Computed values

Compound	Space group	Case	Functional	Remark	Result
SnAlCa₆O₂	Fm-3m, No. 225	-	DFT-HSE06	-	computed bandgap 0.00 eV
Mg₃Zr₂Hf	I4/mmm, No. 139	-	DFT-r2SCAN	-	computed bandgap 0.00 eV
Al₂NiCu₄Ag	Pm, No. 6	-	DFT-r2SCAN	-	density ρ 7.791 g/cm3; mean nearest-neighbour distance 2.541 Å; length of lattice vector a 5.190 Å; cell length b 4.234 Å; length of lattice vector c 5.254 Å; β angle of the conventional unit cell 118.8 degrees
LiPt₄Sc₅	P4/mmm, No. 123	-	PET-OMAD-S (machine-learned potential)	-	volume 17.7 Å³/atom
AuPdTi	I4mm, No. 107	-	DFT (LDA)	-	formation energy per atom -0.65 eV/atom
Sc2AuGa3	P3m1	+1.8% shear strain between [0001] and [11-20]	DFT-r2SCAN	-	DOS within ~0.2 eV of EF 0.228 states/eV per atom; strain-induced change in total energy 1.284 meV/atom; σ_shear 1.240 GPa
Al₂ZnB₆	P6/mmm, No. 191	fixed MgAl₂B₆ cell	PET-OMAD-S (machine-learned potential)	-	elastic stiffness coefficient c11 507.8 GPa; elastic stiffness coefficient c12 68.47 GPa; elastic stiffness coefficient c13 -4.51 GPa; elastic stiffness coefficient c33 334.2 GPa; elastic stiffness coefficient c44 -2.49 GPa
AlZn₄Ca₂Si₃	C222, No. 21	-	optB86b-vdW	doubtful	DOS within ~0.2 eV of EF 0.216 states/eV per atom
Y3NbO7	Cmcm	+1.6% biaxial strain in the (001) plane	GW (G0W0 from r2SCAN)	-	computed bandgap 4.77 eV
CoCu₂GeTe₄	I-42m, No. 121	-	PET-OMat-S (machine-learned potential)	not the ground state	formation energy per atom -0.04 eV/atom
Sc₂GeS	P3m1, No. 156	-	OFR2	-	volume 19.1 Å³/atom
Nb₂SbO₇F	Cmmm, No. 65	(001) biaxial strain, ε = +3%	DFT-PBEsol	-	average electron effective mass 0.28 m0